formula, symmetry, method, average distance from the Cl site to its 2 nearest neighbors [Å]
CdSbCl, P21/m, rVV10, 2.689